First-principles data

HSE06 hybrid DFT run on α-Al2O3, zinc substitutional on aluminum next to a gallium substitutional on aluminum (Zn_Al–Ga_Al), charge +1, spin 1, about C1 symmetry, nucleus: Al with 6 O at 1.83 to 1.99 Å, 1.89 Å from the atom with the most spin (remark: HSE06, which gave the structure, may spread the hole too far; the isotropic part lacks core polarization) finished: isotropic ²⁷Al HFCC = -11.6 MHz, ²⁷Al anisotropic hyperfine constant b (A∥ = a + 2b) = 0.60 MHz
PBEsol on HSE06 geometries run on AlN, zirconium substitutional on aluminum next to a magnesium substitutional on aluminum (Zr_Al–Mg_Al), charge +1, spin 1/2, about Cs symmetry, nucleus: Al with 4 N at 1.89 to 1.90 Å, 2.85 Å from the atom with the most spin (remark: rough, as it's sensitive to the k-mesh; the isotropic part lacks core polarization) finished: isotropic ²⁷Al HFCC = 3.77 MHz, ²⁷Al anisotropic hyperfine constant b (A∥ = a + 2b) = 0.33 MHz